Computed values

Calculations on an In dangling bond (backed by two P and one O) near the interface of Al2O3 on In-terminated InP(001) (0.4 Å into the InP from interface 2, the lower cation-terminated (001) face of InP against Al2O3, total charge +1, reaction: In-H + H on an anion → bare In + H2) with HISS + transition-state theory with a kT/h prefactor (remark: one path at one site in one model; the atom ends bonded to another, not bare; not checked against measurements) yield a log10 k_r (s⁻¹, ZPE-corrected, T = 125 °C) of 7.9 and a log10 k_r (s⁻¹, ZPE-corrected, T = 400 °C) of 10.2.
Calculations on trivalent Si center back-bonded to two Si atoms and one O atom near the Si(001)/Al2O3 interface (0.6 Å into the Si from interface 1, the upper (001) face of Si against Al2O3, total charge +1, reaction: Si-H → bare Si + H in a nearby bond) with HSE06 + transition-state theory with a kT/h prefactor (remark: one path at one site in one model; this method missed its lab check) yield a log10 k_r (s⁻¹, ZPE-corrected, T = 125 °C) of 4.6 and a log10 k_r (s⁻¹, ZPE-corrected, T = 400 °C) of 8.2.